{"compound": "rhombohedral ZnGeCSe", "space_group": "No. 160", "method": "PET-OMAD-S (machine-learned potential)", "remark": "without LO-TO splitting", "top zone-centre optical mode [cm-1]": 565}
{"compound": "monoclinic Pb7S6Se", "space_group": "No. 12", "method": "PBE", "remark": "without LO-TO splitting", "top zone-centre optical mode [cm-1]": 217}
{"compound": "monoclinic Ti2SiTe6", "space_group": "No. 12", "method": "PET-OMat-S (machine-learned potential)", "remark": "without LO-TO splitting", "top zone-centre optical mode [cm-1]": 270}
{"compound": "orthorhombic CoNaF4", "space_group": "No. 65", "method": "PBEsol", "remark": "without LO-TO splitting", "top zone-centre optical mode [cm-1]": 574}
{"compound": "orthorhombic AgAu2Zr5Hf", "space_group": "No. 42", "method": "SevenNet-0 (machine-learned potential)", "remark": "without LO-TO splitting", "top zone-centre optical mode [cm-1]": 189}
{"compound": "orthorhombic carbon (C)", "space_group": "No. 69", "system": "nanosheet, 2L", "method": "rev-vdW-DF2", "remark": "without LO-TO splitting", "top zone-centre optical mode [cm-1]": 1576}
{"compound": "rhombohedral ordered CdS0.6Se0.2Te0.2", "space_group": "No. 160", "method": "Stillinger-Weber (force field)", "remark": "without LO-TO splitting", "top zone-centre optical mode [cm-1]": 367}
{"compound": "orthorhombic WGeSi", "space_group": "No. 42", "method": "MACE-MPA-0 (machine-learned potential)", "remark": "without LO-TO splitting", "top zone-centre optical mode [cm-1]": 334}
{"compound": "trigonal SnZrHfSe6", "space_group": "No. 149", "method": "PET-OMat-S+D3(BJ) (machine-learned potential)", "remark": "without LO-TO splitting", "top zone-centre optical mode [cm-1]": 236}
{"compound": "In2Ga2AlAs5", "space_group": "R3m", "method": "SevenNet-0 (machine-learned potential)", "remark": "without LO-TO splitting", "top zone-centre optical mode [cm-1]": 299}
{"compound": "SnSi2CGe2", "space_group": "P3m1", "method": "LDA", "remark": "without LO-TO splitting", "top zone-centre optical mode [cm-1]": 741}
{"compound": "monoclinic MoHfN2O2", "space_group": "No. 12", "method": "PET-OMAD-S (machine-learned potential)", "remark": "without LO-TO splitting", "top zone-centre optical mode [cm-1]": 929}
{"compound": "rhombohedral AlFeLa2O6", "space_group": "No. 148", "method": "PBE", "remark": "not the ground state; without LO-TO splitting", "top zone-centre optical mode [cm-1]": 679}
{"compound": "rhombohedral ordered In0.6Al0.4P0.8As0.2", "space_group": "No. 160", "method": "PET-OMat-S (machine-learned potential)", "remark": "without LO-TO splitting", "top zone-centre optical mode [cm-1]": 437}
{"compound": "In2PSb", "space_group": "R3m", "method": "LDA", "remark": "without LO-TO splitting", "top zone-centre optical mode [cm-1]": 303}
{"compound": "trigonal Al3CuNi", "space_group": "No. 164", "method": "EAM (force field)", "remark": "without LO-TO splitting", "top zone-centre optical mode [cm-1]": 313}
{"compound": "orthorhombic NiCoFe2B2", "space_group": "No. 42", "method": "PET-OMat-S (machine-learned potential)", "remark": "without LO-TO splitting", "top zone-centre optical mode [cm-1]": 528}
{"compound": "monoclinic NiPd3", "space_group": "No. 15", "method": "MACE-MPA-0 (machine-learned potential)", "remark": "without LO-TO splitting", "top zone-centre optical mode [cm-1]": 228}
{"compound": "Cd2Hg2ZnS5", "space_group": "Imm2", "method": "PBEsol", "remark": "without LO-TO splitting", "top zone-centre optical mode [cm-1]": 292}
{"compound": "Zr2N2ClBr", "space_group": "R3m", "method": "PBE+D3(BJ)", "remark": "without LO-TO splitting", "top zone-centre optical mode [cm-1]": 604}
{"compound": "Sn2Pt2S7Se", "space_group": "Cm", "method": "PET-OMat-S+D3(BJ) (machine-learned potential)", "remark": "without LO-TO splitting", "top zone-centre optical mode [cm-1]": 337}
{"compound": "trigonal Sn2SiGe3", "space_group": "No. 156", "method": "PET-OMAD-S (machine-learned potential)", "remark": "without LO-TO splitting", "top zone-centre optical mode [cm-1]": 336}
{"compound": "monoclinic Co3MgO4", "space_group": "No. 12", "method": "rigid-ion Morse (force field)", "remark": "not the ground state; without LO-TO splitting", "top zone-centre optical mode [cm-1]": 681}
{"compound": "ZrNiSi2", "space_group": "Pmn21", "method": "SevenNet-l3i5 (machine-learned potential)", "remark": "without LO-TO splitting", "top zone-centre optical mode [cm-1]": 415}
{"compound": "monoclinic Al5GaP2As4", "space_group": "No. 8", "method": "MACE-MPA-0+D3(BJ) (machine-learned potential)", "remark": "without LO-TO splitting", "top zone-centre optical mode [cm-1]": 411}
{"compound": "monoclinic ordered Ta0.5Nb0.5P", "space_group": "No. 7", "method": "PBEsol", "remark": "without LO-TO splitting", "top zone-centre optical mode [cm-1]": 416}
{"compound": "rhombohedral ordered InSe0.5S0.5", "space_group": "No. 160", "method": "PBE+D3(BJ)", "remark": "without LO-TO splitting", "top zone-centre optical mode [cm-1]": 266}
{"compound": "orthorhombic Co2FeMn", "space_group": "No. 44", "method": "MEAM (force field)", "remark": "without LO-TO splitting", "top zone-centre optical mode [cm-1]": 320}
{"compound": "V2Mn", "space_group": "P-3m1", "method": "PBE", "remark": "without LO-TO splitting", "top zone-centre optical mode [cm-1]": 294}
{"compound": "orthorhombic ZnMgHF3", "space_group": "No. 63", "method": "PET-MAD-S 1.6 (machine-learned potential)", "remark": "without LO-TO splitting", "top zone-centre optical mode [cm-1]": 1625}
{"compound": "tetragonal NbVO4", "space_group": "No. 113", "method": "MACE-MPA-0 (machine-learned potential)", "remark": "without LO-TO splitting", "top zone-centre optical mode [cm-1]": 780}
{"compound": "rhombohedral AlZnScO4", "space_group": "No. 160", "method": "PBEsol", "remark": "without LO-TO splitting", "top zone-centre optical mode [cm-1]": 695}